Relaxed structures from a DFT study of N on Si's site near the interface of SiO2 on Si(001)

They can include metastable forms and reference structures, such as a clean host or a free molecule. Learned potentials proposed many of the starting structures, and made any amorphous part.

A periodic cell (H6NO86Si165, charge -3), relaxed in r2SCAN:
258
Lattice="12.1738 0 0 0 12.1738 0 -0.3008 0.1299 29.8115" pbc="T T T"
O 1.091 8.328 0.036
O 3.77 1.371 0.24
Si 9.331 11.31 0.175
Si 2.595 8.884 0.512
O 10.358 10.102 0.492
Si 2.219 0.915 0.55
Si 5.161 2.237 0.601
Si 7.616 6.596 0.587
Si 11.831 7.708 0.622
Si 7.064 10.734 0.7
Si 11.829 3.917 0.753
Si 9.469 3.335 0.959
O 9.932 0.328 1.081
Si 4.011 4.263 1.056
N 4.319 5.809 1.482
Si 2.354 10.978 1.731
Si 6.049 0.349 1.928
Si 3.633 7.232 1.94
Si 7.2 8.626 1.864
Si 10.913 9.445 1.912
Si 1.016 2.418 1.958
Si 12.096 5.892 2
Si 8.339 5 2.136
Si 9.62 1.436 2.259
Si 2.908 3.279 3.064
Si 6.387 4.214 3.195
Si 0.503 10.462 3.168
Si 4.183 11.669 3.153
Si 1.739 6.733 3.295
Si 5.38 8.085 3.272
Si 9.021 9.116 3.303
Si 10.233 5.565 3.394
Si 7.762 0.767 3.47
Si 11.522 1.817 3.488
Si 3.547 1.391 4.449
Si 5.998 6.138 4.542
Si 2.363 4.938 4.649
Si 1.091 8.614 4.571
Si 4.779 9.888 4.621
Si 8.436 11.002 4.644
Si 7.202 2.638 4.739
Si 10.887 3.729 4.728
Si 9.638 7.372 4.748
Si 12.12 12.151 4.733
Si 1.81 0.702 5.959
Si 5.344 1.914 5.962
Si 0.556 4.341 6.035
Si 4.202 5.569 5.974
Si 7.764 6.739 6.008
Si 11.492 8.022 6.03
Si 2.939 9.221 5.951
Si 6.603 10.425 6.019
Si 10.248 11.598 6.046
Si 9.054 3.115 6.078
Si 5.98 0.097 7.348
Si 4.769 3.729 7.348
Si 3.564 7.387 7.335
Si 2.364 11.04 7.341
Si 9.667 1.276 7.395
Si 1.147 2.495 7.366
Si 8.427 4.947 7.405
Si -0.069 6.172 7.375
Si 7.199 8.576 7.378
Si 10.857 9.801 7.428
Si 7.814 0.685 8.724
Si 11.496 1.887 8.74
Si 2.966 3.115 8.729
Si 6.591 4.309 8.742
Si 10.272 5.555 8.736
Si 1.758 6.768 8.728
Si 5.381 7.967 8.742
Si 0.536 10.446 8.732
Si 4.177 11.619 8.726
Si 9.021 9.173 8.768
Si -0.073 0.086 10.117
Si 3.566 1.28 10.087
Si 7.227 2.499 10.11
Si 10.895 3.724 10.1
Si 2.371 4.936 10.1
Si 5.981 6.126 10.121
Si 9.637 7.335 10.13
Si 1.126 8.592 10.073
Si 4.782 9.798 10.095
Si 8.419 11.032 10.09
Si 5.393 1.87 11.45
Si 11.482 7.958 11.447
Si 2.95 9.167 11.434
Si 10.252 11.649 11.447
Si 1.752 0.685 11.482
Si 9.06 3.131 11.466
Si 0.568 4.306 11.467
Si 4.168 5.522 11.516
Si 7.813 6.703 11.502
Si 6.602 10.421 11.459
Si 5.992 0.069 12.836
Si 9.674 1.317 12.82
Si -0.035 6.13 12.808
Si 7.187 8.571 12.788
Si 10.83 9.79 12.767
Si 2.336 10.983 12.773
Si 1.187 2.508 12.891
Si 4.804 3.662 12.852
Si 8.444 4.89 12.923
Si 3.53 7.373 12.852
Si 8.992 9.212 14.126
Si 0.502 10.336 14.093
Si 4.141 11.565 14.147
Si 7.829 0.758 14.173
Si 11.496 1.913 14.211
Si 10.357 5.534 14.194
Si 5.373 7.993 14.171
Si 3.052 3.026 14.294
Si 6.576 4.242 14.289
Si 1.737 6.714 14.254
Si -0.099 12.162 15.424
Si 5.975 6.18 15.506
Si 9.721 7.42 15.457
Si 8.372 11.075 15.454
Si 3.589 1.113 15.647
Si 10.924 3.721 15.639
Si 2.503 4.905 15.611
Si 1.054 8.557 15.574
Si 4.776 9.789 15.569
Si 7.149 2.404 15.761
Si 7.942 6.605 16.67
Si 10.288 11.441 16.736
Si 1.774 0.102 16.817
Si 2.835 9.354 16.845
Si 6.445 10.926 16.798
Si 8.892 3.568 16.895
Si 0.686 4.317 16.934
Si 11.26 8.468 16.913
Si 5.54 1.046 17.019
Si 4.303 5.582 17.036
O 8.299 5.08 17.157
O 10.745 9.966 17.294
O 2.327 10.825 17.351
O 0.389 5.766 17.62
H 4.794 4.356 17.738
H 10.045 0.156 17.905
O 7.837 7.622 17.948
O 1.245 0.754 18.218
O 1.062 3.346 18.203
O 3.069 8.423 18.199
O 6.883 10.157 18.204
O 9.24 3.115 18.437
O 11.37 7.844 18.427
Si 4.138 7.293 18.694
Si 7.02 8.676 18.85
Si 11.719 6.338 18.868
O 10.364 5.486 19.033
O 5.529 8.075 19.012
Si 1.582 2.08 19.059
Si 4.612 1.316 19.225
O 3.193 2.15 19.265
Si 9.665 4.153 19.616
O 4.353 11.987 19.835
O 5.612 2.121 20.22
O 0.449 6.286 20.191
O 3.712 6.7 20.177
O 7.821 8.811 20.245
O 0.781 1.975 20.462
O 10.761 3.412 20.507
O 8.385 4.622 20.455
H 2.17 10.961 20.616
O 6.048 5.681 20.825
O 7.995 1.451 21.074
H 2.429 7.933 21.097
O 8.713 11.132 21.147
Si 3.487 11.37 21.093
O 10.585 0.87 21.15
Si 11.534 2.195 21.203
Si 4.698 6.33 21.442
Si 6.549 2.002 21.534
Si 7.259 4.899 21.559
Si 8.122 9.687 21.574
Si 9.105 0.431 21.666
Si 0.544 6.945 21.665
O 1.714 8.055 21.732
O 4.23 10.102 21.771
O 11.306 7.657 21.973
O 3.346 0.369 22.202
O 6.731 3.486 22.151
O 5.073 7.683 22.226
O 4.007 5.232 22.401
O 6.733 9.801 22.379
O 9.21 9.025 22.543
O 5.87 1.028 22.645
O 11.788 2.652 22.73
O 0.774 5.733 22.704
Si 5.249 9.229 22.67
O 7.755 5.82 22.79
Si 4.346 1.11 23.235
O 3.955 2.669 23.204
O 9.899 4.483 23.195
Si 10.413 8.191 23.201
O 9.013 0.529 23.274
Si 3.856 4.206 23.659
Si 10.978 3.483 23.867
Si 8.94 5.604 23.885
O 9.783 6.967 24.046
Si 1.062 5.29 24.23
O 11.356 9.038 24.206
O 2.385 4.39 24.271
O 4.996 9.34 24.262
O 11.306 0.131 24.386
Si 9.881 0.865 24.596
O 4.241 0.384 24.679
O -0.161 4.355 24.741
O 10.143 2.449 24.769
O 4.944 4.489 24.811
O 1.7 11.894 24.905
O 1.245 6.591 25.139
O 8.409 5.115 25.3
O 4.685 7.008 25.298
Si 0.218 12.031 25.549
Si 5.427 8.429 25.556
O 7.057 8.429 25.672
Si 3.067 12.189 25.748
Si 11.197 9.254 25.823
O 9.146 0.355 25.902
Si 4.887 5.568 26.038
O 9.595 9.328 26.005
O -0.233 10.636 26.256
O 0.264 1.164 26.523
Si 1.157 7.275 26.61
O 11.886 8.03 26.637
Si 8.104 9.232 26.645
O 2.856 1.306 26.697
O 6.315 5.753 26.715
O 2.286 8.43 26.671
O 3.28 10.923 26.708
Si 7.798 5.147 26.82
O 7.507 10.736 26.789
O 3.694 5.128 27.033
O 4.852 8.98 26.959
O 7.566 3.608 27.223
Si 8.297 12.093 27.197
Si 1.483 1.829 27.41
O 1.574 3.45 27.366
Si 3.351 9.44 27.356
O 7.3 1.088 27.646
O 8.85 5.996 27.703
O 1.39 6.095 27.709
Si 2.37 4.778 27.935
O 8.289 8.537 28.071
Si 7.259 2.54 28.389
O 9.305 11.775 28.41
Si 8.928 7.218 28.835
O 1.239 1.175 28.865
O 3.103 9.442 28.939
O 5.792 2.573 29.06
H -0.256 4.258 29.145
O 10.516 7.516 29.172
H 6.044 10.66 29.221
O 6.278 6.038 29.439
O 8.449 2.748 29.45
O 2.728 4.448 29.461

A periodic cell (H6NO86Si165, charge -2, net moment 1 μB), relaxed in r2SCAN:
258
Lattice="12.1738 0 0 0 12.1738 0 -0.3008 0.1299 29.8115" pbc="T T T"
O 1.114 8.294 0.047
O 3.759 1.376 0.223
Si 9.337 11.308 0.159
Si 2.217 0.879 0.537
Si 2.628 8.836 0.502
O 10.358 10.099 0.487
Si 5.166 2.204 0.567
Si 7.578 6.682 0.552
Si 11.839 7.696 0.619
Si 11.838 3.91 0.738
Si 7.067 10.735 0.677
Si 9.479 3.32 0.926
O 9.927 0.326 1.073
Si 4.015 4.234 1.094
N 4.395 5.722 1.666
Si 2.368 10.943 1.726
Si 6.043 0.332 1.914
Si 0.999 2.385 1.939
Si 7.211 8.661 1.88
Si 10.921 9.444 1.902
Si 8.39 5.057 2.035
Si 12.102 5.883 1.996
Si 3.668 7.185 1.968
Si 9.616 1.436 2.248
Si 2.862 3.254 3.072
Si 4.176 11.669 3.15
Si 0.506 10.458 3.161
Si 6.587 4.379 3.335
Si 1.74 6.729 3.295
Si 5.381 8.127 3.275
Si 9.034 9.134 3.307
Si 7.756 0.757 3.446
Si 10.238 5.571 3.392
Si 11.511 1.811 3.485
Si 3.522 1.378 4.452
Si 2.344 4.933 4.648
Si 5.972 6.239 4.613
Si 1.086 8.613 4.567
Si 4.766 9.909 4.633
Si 7.172 2.594 4.746
Si 10.873 3.726 4.719
Si 9.633 7.38 4.745
Si 8.432 11.009 4.651
Si 12.111 12.145 4.727
Si 1.791 0.698 5.965
Si 5.305 1.912 5.972
Si 0.538 4.344 6.038
Si 4.173 5.569 5.988
Si 7.782 6.764 6.045
Si 11.488 8.023 6.028
Si 2.926 9.225 5.954
Si 6.598 10.433 6.023
Si 10.242 11.603 6.048
Si 9.037 3.129 6.072
Si 3.549 7.395 7.344
Si 2.352 11.041 7.347
Si 5.969 0.099 7.355
Si 9.65 1.281 7.391
Si 1.135 2.498 7.366
Si 4.76 3.735 7.359
Si 8.418 4.95 7.417
Si 12.094 6.175 7.378
Si 7.194 8.598 7.398
Si 10.848 9.802 7.427
Si 7.804 0.69 8.729
Si 11.482 1.897 8.738
Si 2.953 3.119 8.732
Si 10.267 5.557 8.745
Si 1.745 6.772 8.734
Si 5.371 7.971 8.748
Si 0.524 10.448 8.736
Si 4.165 11.622 8.731
Si 6.582 4.313 8.752
Si 9.02 9.182 8.779
Si -0.088 0.091 10.114
Si 3.556 1.285 10.09
Si 7.22 2.502 10.117
Si 10.888 3.728 10.108
Si 2.362 4.939 10.104
Si 5.973 6.132 10.128
Si 9.629 7.338 10.134
Si 1.115 8.596 10.079
Si 4.772 9.803 10.1
Si 8.411 11.039 10.098
Si 2.941 9.171 11.438
Si 1.739 0.691 11.48
Si 5.384 1.873 11.453
Si 9.053 3.134 11.472
Si 0.561 4.308 11.473
Si 4.159 5.525 11.52
Si 7.805 6.707 11.508
Si 11.474 7.961 11.452
Si 6.594 10.424 11.463
Si 10.245 11.654 11.454
Si 5.984 0.072 12.839
Si 9.668 1.321 12.826
Si -0.042 6.133 12.812
Si 7.18 8.575 12.793
Si 10.823 9.793 12.771
Si 2.325 10.988 12.774
Si 1.18 2.51 12.896
Si 4.798 3.665 12.855
Si 8.437 4.893 12.928
Si 3.523 7.377 12.855
Si 8.987 9.215 14.131
Si 0.495 10.339 14.097
Si 4.132 11.568 14.148
Si 7.822 0.761 14.176
Si 11.49 1.916 14.216
Si 10.351 5.536 14.197
Si 5.367 7.996 14.174
Si 3.046 3.028 14.297
Si 6.57 4.245 14.292
Si 1.731 6.717 14.257
Si -0.104 12.164 15.429
Si 5.969 6.184 15.509
Si 9.717 7.422 15.46
Si 8.368 11.078 15.457
Si 3.586 1.115 15.649
Si 10.92 3.725 15.642
Si 2.5 4.908 15.611
Si 1.049 8.56 15.577
Si 4.769 9.793 15.569
Si 7.144 2.407 15.765
Si 7.938 6.608 16.672
Si 10.283 11.443 16.742
Si 1.771 0.104 16.82
Si 2.832 9.353 16.85
Si 6.44 10.929 16.801
Si 8.889 3.57 16.898
Si 0.684 4.321 16.935
Si 11.256 8.469 16.919
Si 5.537 1.05 17.022
Si 4.299 5.582 17.038
O 8.294 5.082 17.154
O 10.738 9.966 17.294
O 2.323 10.826 17.35
O 0.388 5.773 17.613
H 4.791 4.351 17.73
H 10.04 0.158 17.91
O 7.837 7.627 17.946
O 1.247 0.76 18.218
O 1.062 3.35 18.201
O 3.067 8.421 18.2
O 6.876 10.158 18.204
O 9.24 3.117 18.436
O 11.371 7.846 18.43
Si 4.137 7.291 18.699
Si 11.724 6.339 18.87
Si 7.018 8.677 18.852
O 10.371 5.484 19.032
O 5.528 8.072 19.01
Si 1.586 2.086 19.059
Si 4.612 1.321 19.231
O 3.197 2.16 19.261
Si 9.669 4.152 19.617
O 4.349 11.992 19.835
O 5.616 2.121 20.224
O 0.463 6.281 20.186
O 3.715 6.695 20.18
O 7.82 8.812 20.245
O 0.788 1.977 20.462
O 10.764 3.409 20.506
O 8.39 4.624 20.454
H 2.176 10.954 20.629
O 6.053 5.68 20.823
O 10.592 0.867 21.146
O 8.005 1.461 21.075
H 2.441 7.941 21.1
O 8.705 11.138 21.136
Si 3.496 11.368 21.098
Si 11.54 2.193 21.2
Si 4.703 6.325 21.444
Si 6.557 2.005 21.537
Si 7.264 4.901 21.557
Si 8.132 9.688 21.573
Si 9.11 0.432 21.659
Si 0.56 6.938 21.662
O 1.726 8.053 21.735
O 4.254 10.103 21.764
O 11.32 7.644 21.968
O 3.359 0.362 22.213
O 6.737 3.489 22.155
O 5.077 7.678 22.228
O 4.021 5.227 22.41
O 6.752 9.785 22.396
O 9.241 9.042 22.53
O 5.883 1.028 22.649
O 11.796 2.65 22.727
O 0.794 5.728 22.704
Si 5.262 9.224 22.668
O 7.764 5.823 22.787
Si 4.36 1.106 23.241
O 3.964 2.663 23.215
O 9.919 4.496 23.189
Si 10.433 8.197 23.191
O 9.024 0.522 23.27
Si 3.87 4.201 23.667
Si 10.989 3.486 23.861
Si 8.956 5.615 23.873
O 9.79 6.982 24.041
Si 1.075 5.285 24.23
O 11.388 9.033 24.197
O 2.401 4.391 24.287
O 4.997 9.332 24.261
O 11.321 0.139 24.383
Si 9.892 0.87 24.585
O 4.26 0.381 24.689
O -0.147 4.349 24.742
O 10.145 2.455 24.759
O 4.956 4.479 24.825
O 1.717 11.897 24.911
O 1.251 6.583 25.146
O 8.434 5.126 25.294
O 4.7 6.997 25.311
Si 5.439 8.423 25.549
Si 0.232 12.039 25.545
O 7.071 8.417 25.654
Si 11.22 9.257 25.81
Si 3.083 12.187 25.754
O 9.159 0.365 25.897
Si 4.902 5.558 26.048
O 9.615 9.334 25.976
O -0.219 10.642 26.252
O 0.279 1.177 26.518
Si 1.17 7.273 26.611
O 11.902 8.037 26.643
Si 8.125 9.227 26.608
O 2.873 1.303 26.71
O 6.33 5.733 26.734
O 2.303 8.423 26.672
O 3.291 10.923 26.722
Si 7.814 5.129 26.801
O 7.522 10.727 26.769
O 4.873 8.981 26.955
O 3.718 5.119 27.057
O 7.583 3.585 27.197
Si 8.307 12.083 27.177
Si 1.497 1.82 27.415
O 1.605 3.442 27.429
Si 3.37 9.433 27.351
O 7.295 1.062 27.64
O 8.845 5.96 27.731
O 1.409 6.096 27.721
Si 2.395 4.787 27.957
O 8.32 8.532 28.035
Si 7.263 2.52 28.358
O 9.311 11.772 28.399
Si 8.93 7.219 28.815
O 1.234 1.139 28.861
O 3.126 9.417 28.939
O 5.794 2.573 29.035
H -0.243 4.266 29.135
O 10.516 7.495 29.18
H 6.04 10.641 29.208
O 8.444 2.735 29.433
O 2.762 4.508 29.504
O 6.159 6.189 29.46

A periodic cell (H6NO86Si165, charge +1), relaxed in r2SCAN:
258
Lattice="12.1738 0 0 0 12.1738 0 -0.3008 0.1299 29.8115" pbc="T T T"
Si 9.359 11.347 0.105
O 3.761 1.433 0.207
O 5.739 6.775 0.409
Si 2.233 0.868 0.511
Si 2.389 8.772 0.467
O 10.389 10.18 0.525
Si 5.176 2.214 0.564
Si 11.847 3.92 0.627
Si 11.635 7.734 0.588
Si 7.393 6.925 0.729
Si 7.103 10.778 0.667
Si 9.494 3.362 0.839
O 9.914 0.444 0.933
Si 4.028 4.27 1.171
N 2.92 7.412 1.472
Si 4.533 6.664 1.579
Si 2.376 10.918 1.653
Si 6.061 0.344 1.897
Si 1.019 2.419 1.864
Si 8.378 5.116 1.929
Si 12.088 5.894 1.86
Si 10.948 9.515 1.934
Si 7.349 8.837 2.04
Si 9.642 1.482 2.178
Si 1.85 6.855 2.868
Si 2.867 3.284 3.052
Si 0.556 10.514 3.131
Si 4.2 11.614 3.081
Si 10.275 5.62 3.341
Si 5.566 7.972 3.306
Si 7.816 0.742 3.394
Si 11.544 1.849 3.42
Si 9.161 9.228 3.41
Si 6.97 4.44 3.599
Si 3.572 1.352 4.397
Si 1.199 8.615 4.412
Si 2.445 5.106 4.451
Si 4.786 9.824 4.549
Si -0.028 0.023 4.685
Si 10.91 3.764 4.652
Si 9.718 7.399 4.743
Si 8.479 11.064 4.695
Si 7.248 2.497 4.789
Si 6.112 6.231 4.762
Si 1.83 0.731 5.92
Si 0.621 4.459 5.901
Si 11.62 8.019 5.949
Si 2.963 9.219 5.901
Si 5.319 1.901 5.958
Si 4.204 5.584 5.972
Si 6.611 10.409 5.97
Si 10.309 11.643 6.045
Si 9.134 3.159 6.081
Si 7.95 6.769 6.135
Si 5.991 0.075 7.323
Si 1.196 2.577 7.266
Si 4.787 3.739 7.333
Si -0.013 6.197 7.341
Si 3.591 7.416 7.323
Si 2.393 11.056 7.29
Si 9.707 1.294 7.395
Si 7.236 8.622 7.396
Si 10.934 9.804 7.36
Si 8.494 4.933 7.463
Si 7.834 0.691 8.694
Si 11.558 1.957 8.689
Si 2.981 3.137 8.706
Si 6.612 4.317 8.737
Si 10.356 5.567 8.749
Si 1.796 6.784 8.719
Si 5.412 7.977 8.734
Si 9.101 9.19 8.735
Si 0.58 10.461 8.698
Si 4.19 11.623 8.704
Si -0.038 0.118 10.062
Si 3.582 1.292 10.059
Si 7.245 2.499 10.094
Si 10.949 3.738 10.108
Si 2.403 4.952 10.09
Si 6.008 6.138 10.114
Si 9.677 7.352 10.112
Si 1.159 8.613 10.054
Si 4.807 9.811 10.079
Si 8.462 11.046 10.062
Si 5.409 1.878 11.433
Si 9.087 3.14 11.445
Si 11.519 7.978 11.433
Si 2.98 9.177 11.424
Si 6.637 10.429 11.431
Si 10.291 11.678 11.414
Si 1.773 0.701 11.458
Si 0.613 4.32 11.474
Si 4.197 5.531 11.51
Si 7.848 6.715 11.484
Si 10.858 9.814 12.742
Si 6.016 0.074 12.814
Si 9.697 1.329 12.806
Si 4.824 3.667 12.845
Si -0.008 6.148 12.799
Si 3.554 7.381 12.843
Si 7.214 8.582 12.769
Si 2.357 10.996 12.755
Si 1.218 2.513 12.885
Si 8.466 4.898 12.905
Si 9.017 9.232 14.106
Si 0.525 10.347 14.079
Si 4.165 11.574 14.132
Si 7.847 0.766 14.159
Si 11.52 1.924 14.197
Si 10.378 5.546 14.177
Si 1.762 6.721 14.249
Si 5.401 8.004 14.156
Si 3.075 3.03 14.295
Si 6.598 4.248 14.277
Si 9.734 7.434 15.435
Si 8.386 11.083 15.445
Si -0.078 12.171 15.409
Si 5.988 6.186 15.491
Si 3.616 1.114 15.644
Si 10.943 3.735 15.62
Si 2.514 4.909 15.609
Si 1.07 8.564 15.561
Si 4.793 9.795 15.553
Si 7.162 2.406 15.755
Si 7.955 6.616 16.657
Si 10.307 11.452 16.723
Si 1.793 0.101 16.811
Si 2.855 9.346 16.838
Si 6.458 10.928 16.802
Si 8.911 3.574 16.876
Si 0.691 4.326 16.939
Si 11.273 8.472 16.904
Si 5.554 1.053 17.039
Si 4.32 5.575 17.026
O 8.321 5.088 17.115
O 10.764 9.974 17.262
O 2.351 10.822 17.326
O 0.396 5.768 17.631
H 4.821 4.333 17.689
H 10.066 0.172 17.887
O 7.847 7.625 17.934
O 1.255 0.747 18.203
O 1.047 3.332 18.185
O 3.08 8.404 18.178
O 6.879 10.142 18.195
O 9.258 3.121 18.411
O 11.371 7.847 18.41
Si 4.139 7.271 18.699
Si 11.716 6.345 18.877
Si 7.018 8.662 18.851
O 10.359 5.494 19.035
O 5.531 8.048 19.006
Si 1.57 2.074 19.055
Si 4.593 1.325 19.256
O 3.18 2.163 19.258
Si 9.662 4.153 19.606
O 4.319 11.993 19.843
O 0.435 6.312 20.207
O 3.698 6.664 20.17
O 5.57 2.119 20.276
O 7.802 8.79 20.254
O 8.365 4.596 20.433
O 0.759 1.961 20.451
O 10.75 3.414 20.506
H 2.133 10.977 20.631
O 6.02 5.64 20.807
O 10.553 0.856 21.116
O 7.959 1.442 21.086
H 2.42 7.964 21.113
O 8.661 11.119 21.139
Si 3.464 11.353 21.096
Si 11.507 2.177 21.184
Si 4.674 6.28 21.439
Si 7.243 4.88 21.537
Si 9.078 0.415 21.642
Si 6.525 1.995 21.578
Si 8.092 9.671 21.583
Si 0.545 6.948 21.689
O 4.212 10.052 21.708
O 1.741 8.026 21.792
O 11.321 7.68 22.018
O 6.729 3.483 22.184
O 5.046 7.631 22.233
O 3.356 0.309 22.256
O 4.021 5.174 22.426
O 6.705 9.751 22.405
O 9.2 9.042 22.56
Si 5.207 9.188 22.634
O 5.86 1.032 22.713
O 11.744 2.621 22.723
O 0.752 5.723 22.726
O 7.748 5.835 22.746
O 9.878 4.489 23.23
Si 10.399 8.21 23.219
O 9.014 0.503 23.256
Si 4.334 1.061 23.297
O 3.904 2.614 23.307
Si 3.843 4.17 23.694
Si 8.913 5.633 23.85
Si 10.957 3.463 23.861
O 9.759 6.982 24.062
Si 1.034 5.272 24.244
O 4.886 9.309 24.229
O 2.391 4.428 24.333
O 11.311 9.05 24.269
O 11.28 0.115 24.441
Si 9.853 0.863 24.576
O 4.219 0.309 24.745
O 10.111 2.442 24.774
O -0.163 4.302 24.751
O 4.922 4.44 24.882
O 1.672 11.82 25.013
O 1.151 6.558 25.196
O 8.305 5.204 25.276
O 4.653 6.957 25.314
Si 5.34 8.413 25.505
O 6.976 8.416 25.59
Si 0.178 12.016 25.608
Si 3.049 12.139 25.822
O 9.055 0.386 25.872
Si 11.139 9.255 25.875
Si 4.826 5.537 26.071
O 9.531 9.302 26.072
O 11.858 10.642 26.342
O 0.247 1.188 26.549
Si 1.077 7.264 26.64
Si 7.997 9.228 26.561
O 2.85 1.3 26.732
O 11.807 8.024 26.719
O 2.205 8.425 26.679
O 7.415 10.73 26.742
Si 7.7 5.082 26.754
O 6.211 5.689 26.889
O 4.792 8.938 26.942
O 3.229 10.917 26.883
O 7.509 3.517 27.091
O 3.656 5.145 27.12
Si 8.246 12.058 27.144
Si 1.477 1.813 27.428
Si 3.298 9.377 27.388
O 1.606 3.433 27.565
O 7.25 1.011 27.727
O 8.651 5.877 27.816
O 1.341 6.11 27.787
Si 2.346 4.823 28.023
O 8.041 8.495 27.998
Si 7.242 2.513 28.314
O 9.287 11.698 28.33
Si 8.62 7.204 28.776
O 1.221 1.096 28.866
H -0.276 4.263 29.016
O 3.078 9.168 28.997
O 5.8 2.663 29.056
O 10.136 7.507 29.32
H 6.037 10.537 29.259
O 8.44 2.827 29.35
O 2.775 4.655 29.602
O 0.563 8.516 29.76
